Computed values

Q: What does HISS+SOC give for the (100) surface of La4RuIr (space group Cmmm) (4.7 Å film)?
A: The computed VBM–CBM gap is 0.00 eV.

Task: estimate the WC result for neutral H at an interstitial site in AgF6KRu (space group No. 149) (supercell size: 27 atoms).
Answer: total spin moment per cell 5 μ_B and maximum spin magnetic moment on a single atom 1.385 μ_B

Q: What does r2SCAN meta-GGA give for ScZr8 (space group P6/mmm)?
A: The lattice constant a is 8.708 Å, the unit-cell parameter c is 3.164 Å, the theoretical density is 6.192 g/cm3, the average distance from each atom to its closest neighbor is 2.964 Å and the shortest nearest-neighbor distance is 2.864 Å.

Q: What does r2SCAN meta-GGA give for ordered GaP0.25As0.5Sb0.25 (space group No. 156)?
A: The lattice constant a is 4.040 Å and the unit-cell parameter c is 26.67 Å.

Q: What does r2SCAN meta-GGA give for the (11-20) surface of CsClF6 (space group R-3) (11.8 Å film)?
A: The average distance from each atom to its closest neighbor is 1.951 Å, the geometric slab thickness excluding atomic radii is 10.61 Å and the shortest nearest-neighbor distance is 1.745 Å.

Task: estimate the r²SCAN+SOC result for the (100) surface of CaPt3P (space group I4mm) (8.0 Å film).
Answer: N(E) within ~0.2 eV of E_F 0.385 states/eV per atom

Q: What does DFT (PBEsol) give for Mg2NSr6 (space group No. 225)?
A: The N(E) within ~0.4 eV of E_F is 0.967 states/eV per atom.

Task: estimate the r²SCAN+rVV10 result for a substitutional Pt impurity at the Co site in Al2Co2Cu (space group No. 166) (site fraction 1/14).
Answer: N(E) within ~0.4 eV of E_F 0.563 states/eV per atom, DOS spin polarization near E_F -38.92 %, total spin moment per cell 20.33 μ_B and maximum spin magnetic moment on a single atom 1.668 μ_B

Task: estimate the HSE12 result for the (100) surface of RbCrI3 (space group C2/m) (6.8 Å film) (remark: doubtful: the cell's symmetry or starting geometry may have kept it from a lower structure).
Answer: CBM depth below vacuum 2.88 eV

Task: estimate the r2SCAN meta-GGA result for InTe4Tl7 (space group No. 156).
Answer: enthalpy of mixing ΔH_mix from the P-3m1 end members In2Te and Tl2Te 0.488 meV atom⁻¹

Task: estimate the HSE06 hybrid DFT result for the (10-10) surface of TiMoSi (space group P-62m) (5.9 Å film).
Answer: work function φ 4.14 eV

Q: What does DFT-LDA give for V2PdCu (space group P4/mmm)?
A: The N(E) within ~0.4 eV of E_F is 1.048 states/eV per atom.

Task: estimate the HSE06 hybrid DFT result for GeNiPd (space group No. 189) (remark: doubtful: it includes the strain energy of another functional's geometry).
Answer: ΔE_f -0.54 eV atom⁻¹

Task: estimate the r2SCAN meta-GGA result for a substitutional Cs impurity at the Ba site in Ag2BaInMg (space group No. 119) (site fraction 1/5).
Answer: substitution energy 1.75 eV

Q: What does MACE-MPA-0 (machine-learned potential) give for AgCa2Cu3P4 (space group No. 115)?
A: The ΔE_f is -0.50 eV atom⁻¹.

Task: estimate the r2SCAN meta-GGA result for the (010) surface of CdGeN2 (space group Pna21) (13.7 Å film).
Answer: ionization energy 5.91 eV